Computed values

| Formula | Space group | Case | Functional | Result |
|---|---|---|---|---|
| trigonal Ba<sub>4</sub>Ir<sub>9</sub>O<sub>27</sub> | P-3m1 | double counting: following, kelvin: 600 | r2SCAN+DMFT at 600 K, paramagnetic | E<sub>g</sub> (DMFT, paramagnetic) 0.0 eV; maximum persistent local magnetic moment along one axis in the paramagnetic state (DMFT) 0.19 μB; largest DMFT instantaneous local moment m<sub>inst</sub> along the spin quantisation axis 1.48 μB |
| triclinic NaSr<sub>6</sub>O<sub>6</sub>F | P1 | (12-1) slab | DFT-PBEsol | γ<sub>surf</sub> 0.54 J/m² |